transition-state theory on CCSD(T)//PBE0-D3(BJ) run on the gas-phase reaction HfBr4 + H2S → HfBr3(SH) + HBr (remark: not checked against measurements; the barrier from the reactants' complex may be much higher) finished: log10 of the pseudo-first-order rate coefficient (s⁻¹) at 200 °C under 100 Pa of the co-reactant = -4.9, log10 of the pseudo-first-order rate coefficient (s⁻¹) at 300 °C under 100 Pa of the co-reactant = -3.5, log10 of the pseudo-first-order rate coefficient (s⁻¹) at 400 °C under 100 Pa of the co-reactant = -2.4
transition-state theory on r2SCAN-D4//PBE0-D3(BJ) run on the gas-phase reaction Ga(OMe)3 + H2S → Ga(OMe)2(SH) + MeOH (remark: not checked against measurements; the reactants first form a complex; the barrier from the reactants' complex may be much higher) finished: log10 of the pseudo-first-order rate coefficient (s⁻¹) at 200 °C under 100 Pa of the co-reactant = 5.9, log10 of the pseudo-first-order rate coefficient (s⁻¹) at 300 °C under 100 Pa of the co-reactant = 5.3, log10 of the pseudo-first-order rate coefficient (s⁻¹) at 400 °C under 100 Pa of the co-reactant = 4.8
transition-state theory on CCSD(T)//ωB97M-V run on gas-phase reaction InCl3 + HF → InFCl2 + HCl (remark: not checked against measurements; the saddle lies below the separated products; the barrier from the reactants' complex may be much higher) finished: log10 of the pseudo-first-order rate coefficient (s⁻¹) at 200 °C under 100 Pa of the co-reactant = 1.2, log10 of the pseudo-first-order rate coefficient (s⁻¹) at 300 °C under 100 Pa of the co-reactant = 2.0, log10 of the pseudo-first-order rate coefficient (s⁻¹) at 400 °C under 100 Pa of the co-reactant = 2.2
transition-state theory on r2SCAN-D4//PBE0-D3(BJ) run on gas-phase reaction WH6 + H2O → WH5(OH) + H2 (remark: not checked against measurements; the reactants first form a complex; the barrier from the reactants' complex may be much higher) finished: log10 of the pseudo-first-order rate coefficient (s⁻¹) at 300 °C under 100 Pa of the co-reactant = 6.7, log10 of the pseudo-first-order rate coefficient (s⁻¹) at 400 °C under 100 Pa of the co-reactant = 6.2